DFT results

We ran evGW@r²SCAN on AgHg2ScSe4 in No. 121 and found that its theoretical bandgap energy is 1.68 eV.
When ZnNi in No. 166 is calculated with hybrid DFT (HSE06), the theoretical bandgap energy is 0.00 eV.